Simulation summary

We ran r²SCAN on ordered Na0.625Li0.375Br in No. 166 and found that its NN Li–Br separation is 2.82 angstrom and its NN Na–Br separation is 2.89 angstrom.

We ran r2SCAN+rVV10 on C17H17N3 in No. 2 and found that its NN C–H separation is 1.08 angstrom, its nearest-neighbour spacing d(N–N) is 1.31 angstrom, its NN C–N separation is 1.35 angstrom and its nearest-neighbour spacing d(C–C) is 1.38 angstrom.